## trigonal VMn3Ga2C2 (P3m1, trigonal)
r2SCAN results
minimum manganese–carbon bond distance d_min: 1.98 Å
minimum vanadium–carbon bond distance d_min: 2.00 Å
minimum manganese–gallium bond distance d_min: 2.65 Å

## orthorhombic PtAuIn (Pmc21, orthorhombic)
r2SCAN results
minimum platinum–indium bond distance d_min: 2.73 Å
minimum platinum–gold bond distance d_min: 2.75 Å